Calculated properties

cubic IrCoGe<sub>2</sub> (110) surface in Fm-3m, No. 225, 4.2 Å thick layer
functional: GGA-PBEsol
net magnetic moment: 0.00 μB per atom

Mn6Fe2Co3Ge in Amm2
functional: GGA-PBEsol
density of states within about 0.4 eV of the Fermi level: 0.936 states/eV per atom
spin polarisation near the Fermi level: 53.49 %
largest spin moment on one atom: 2.578 μB
energy of mixing from Mn6Co5Ge and Mn6Fe5Ge in the Cmmm structure: 14.47 meV/atom

monoclinic InGaS<sub>2</sub> in P2<sub>1</sub>/m, No. 11
functional: rVV10
remark: doubtful: it includes the strain energy of another functional's geometry
formation energy: -0.56 eV per atom

tetragonal FeCoHfSi<sub>2</sub> in I-4m2, No. 119, neutral Fe vacancy (VFe), 25-atom host supercell, chemical potentials taken from the elemental phases
functional: N12
remark: doubtful: it includes the strain energy of another functional's geometry
formation energy: 1.77 eV

monoclinic CdHgZn<sub>2</sub>Te<sub>4</sub> in Cm, No. 8
functional: HSE
shortest distance between two atoms: 2.654 Å

rhombohedral VTlF<sub>2</sub> (11-20) surface in R-3m, No. 166, 4.9 Å thick layer
functional: HSEsol
computed band gap: 0.00 eV

orthorhombic SiGeC<sub>2</sub> in Pmn2<sub>1</sub>, No. 31
functional: HSE
mean electron effective mass: 0.35 electron masses

cubic NiAg<sub>7</sub>Al<sub>8</sub> in Pm-3m, No. 221
functional: LDA
formation energy: -0.09 eV per atom

hexagonal HfZrNb<sub>2</sub>N<sub>4</sub> in P-6m2, No. 187, B-on-N substitution (BN) (next to 3 Nb and 3 Zr), site fraction 1/16
functional: HSE
density of states within about 0.4 eV of the Fermi level: 0.307 states/eV per atom

tetragonal YZrSb in I4/mmm, No. 139
functional: r²SCAN
volume: 25.4 Å³ per atom

orthorhombic Fe<sub>2</sub>Pt<sub>3</sub> (100) surface in Fdd2, No. 43, 9.2 Å thick layer
functional: r²SCAN
density of states within about 0.2 eV of the Fermi level: 0.636 states/eV per atom
spin polarisation near the Fermi level: -48.88 %
largest spin moment on one atom: 3.445 μB

orthorhombic CdWSe<sub>4</sub> in Pnc2, No. 30
functional: revTPSS
density of states within about 0.4 eV of the Fermi level: 0.411 states/eV per atom

Tl2ReBr6 in C2/m
functional: r2SCAN+rVV10+SOC
remark: not the ground state
net magnetic moment: 0.33 μB per atom

tetragonal Zr<sub>2</sub>WGe<sub>2</sub> in P4/mbm, No. 127
functional: GGA-PBEsol
density of states within about 0.2 eV of the Fermi level: 0.302 states/eV per atom
shear modulus (Hill average): 102.9 GPa
Young's modulus (Hill average): 257.8 GPa
elastic constant C11: 295.1 GPa
elastic constant C12: 147.3 GPa
elastic constant C13: 109.3 GPa

W3ReSe4Te4 in Imm2, As substituting for Se (next to 3 W), 25% As
functional: optB88-vdW
density of states within about 0.4 eV of the Fermi level: 0.419 states/eV per atom

tetragonal Pd<sub>5</sub>GaP in P4/mmm, No. 123, In-on-Ga substitution (InGa), site fraction 1/4
functional: r²SCAN
lattice constant a: 3.910 Å
lattice constant c: 6.843 Å
mean distance from the doped site to its 12 nearest neighbours: 2.824 Å
change in volume per atom: 1.310 %